First-principles data

Mg₂HfBiO₆ (space group R3), -1.2% biaxial strain in the (0001) plane
functional: DFT-LDA
density of states within about 0.2 eV of the Fermi level: 0.478 states/eV per atom

MgHg2S2Se (space group I4mm)
functional: DFT-LDA
density of states within about 0.2 eV of the Fermi level: 0.235 states/eV per atom

MnRh5Au2 (space group I4/mmm)
functional: HSE06 hybrid DFT
remark: not the ground state
density of states within about 0.2 eV of the Fermi level: 0.646 states/eV per atom
spin polarisation near the Fermi level: 17.32 %
largest spin moment on one atom: 4.101 μB

Ti<sub>3</sub>Sb (space group Cmcm)
functional: DFT-LDA
density of states within about 0.2 eV of the Fermi level: 1.104 states/eV per atom

CoSn<sub>2</sub> (space group I4/mcm), +3% [100] uniaxial strain
functional: DFT (PBEsol)
density of states within about 0.2 eV of the Fermi level: 0.493 states/eV per atom
energy relative to the unstrained cell: 9.402 meV/atom
uniaxial stress, positive in tension: 5.669 GPa

ScPt<sub>2</sub>Zn<sub>2</sub> (space group P4/mmm), using the LaPt<sub>2</sub>Zn<sub>2</sub> cell parameters
functional: r2SCAN meta-GGA
density of states within about 0.2 eV of the Fermi level: 0.497 states/eV per atom
shear modulus (Hill average): 11.49 GPa
Young's modulus (Hill average): 32.77 GPa
elastic constant C11: 112.7 GPa
elastic constant C12: 24.64 GPa
elastic constant C13: 60.33 GPa

NbMoCr<sub>3</sub>C<sub>2</sub> (space group Cm)
functional: HSEsol
remark: doubtful: the average over energy may be far from the value at the Fermi level itself, and can even change the other way
density of states within about 0.2 eV of the Fermi level: 0.405 states/eV per atom

TiAlCr<sub>2</sub>N<sub>4</sub> (space group Pmm2), 4.5 GPa
functional: r2SCAN meta-GGA
density of states within about 0.2 eV of the Fermi level: 0.156 states/eV per atom
spin polarisation near the Fermi level: -61.97 %
largest spin moment on one atom: 2.683 μB

Mg<sub>2</sub>Ir<sub>2</sub>Ga<sub>3</sub> (space group C2/m), -2.4% (001) biaxial strain
functional: mBEEF
density of states within about 0.2 eV of the Fermi level: 0.337 states/eV per atom

Cd2AlO4 (space group I4/mmm)
functional: r2SCAN-L
density of states within about 0.2 eV of the Fermi level: 0.940 states/eV per atom

IrNiSi (space group P4/nmm)
functional: TPSS
density of states within about 0.2 eV of the Fermi level: 0.786 states/eV per atom

USn (space group P4/mmm)
functional: optB88-vdW
density of states within about 0.2 eV of the Fermi level: 2.031 states/eV per atom
mean Fermi velocity: 1.796 10⁵ m/s
spin polarisation near the Fermi level: 50.45 %
largest spin moment on one atom: 2.065 μB

Cu5Zn4In (space group P4/mmm)
functional: r2SCAN-L
density of states within about 0.2 eV of the Fermi level: 0.228 states/eV per atom

L10 FeNi<sub>2</sub>Ga
functional: r2SCAN meta-GGA
remark: doubtful: it relaxed to a cell whose proportions differ from the given one's by over 8%
density of states within about 0.2 eV of the Fermi level: 0.882 states/eV per atom
mean Fermi velocity: 2.813 10⁵ m/s
spin polarisation near the Fermi level: -62.28 %
largest spin moment on one atom: 3.097 μB

CsCl-type RuGa, -0.75% (001) biaxial strain
functional: HSE06 hybrid DFT
density of states within about 0.2 eV of the Fermi level: 0.515 states/eV per atom
mean Fermi velocity: 8.446 10⁵ m/s
energy relative to the unstrained cell: 0.700 meV/atom
mean in-plane stress, positive in tension: -2.059 GPa

MoIr2Co (space group Cmcm), +0.75% biaxial strain in the (001) plane
functional: DFT (PBEsol)
density of states within about 0.2 eV of the Fermi level: 0.875 states/eV per atom
energy relative to the unstrained cell: 2.929 meV/atom
mean in-plane stress, positive in tension: 4.745 GPa

Al<sub>3</sub>IrO (space group R-3c)
functional: r2SCAN meta-GGA
density of states within about 0.2 eV of the Fermi level: 0.266 states/eV per atom

Co5CuAl4 (space group P4/mmm)
functional: r2SCAN+rVV10
density of states within about 0.2 eV of the Fermi level: 0.586 states/eV per atom
spin polarisation near the Fermi level: -54.67 %
largest spin moment on one atom: 1.111 μB

SrNiPdGe (space group P-6m2)
functional: r2SCAN meta-GGA
density of states within about 0.2 eV of the Fermi level: 0.540 states/eV per atom

Rh2Zn3Pt3 (space group C222)
functional: DFT-LDA
density of states within about 0.2 eV of the Fermi level: 0.845 states/eV per atom

Ba<sub>2</sub>Ag<sub>2</sub>TiSe<sub>4</sub>S (space group Cm), using the Ba<sub>2</sub>Ag<sub>2</sub>ZrSe<sub>4</sub>S cell parameters
functional: DFT (PBEsol)
density of states within about 0.2 eV of the Fermi level: 0.131 states/eV per atom

Hf<sub>4</sub>NbN<sub>4</sub> (space group I4/m)
functional: WC
density of states within about 0.2 eV of the Fermi level: 0.336 states/eV per atom

Nb<sub>3</sub>CrAl<sub>2</sub>C<sub>2</sub> (space group P3m1)
functional: DFT (PBEsol)
density of states within about 0.2 eV of the Fermi level: 0.436 states/eV per atom
shear modulus (Hill average): 122.3 GPa
Young's modulus (Hill average): 301.1 GPa
elastic constant C11: 335.9 GPa
elastic constant C12: 97.80 GPa
elastic constant C13: 126.5 GPa

BiBr<sub>2</sub>I (space group P6<sub>3</sub>/mmc)
functional: r2SCAN meta-GGA
remark: doubtful
density of states within about 0.2 eV of the Fermi level: 0.837 states/eV per atom